Computed values

NaV₂O₅ (space group Pmmn), started as Pmmn; r2SCAN; largest spin moment on one atom 0.581 μB; energy relative to the Cmcm structure -39.99 meV/atom
GdHf2SiC (space group Cmcm); PBE+U; largest spin moment on one atom 6.930 μB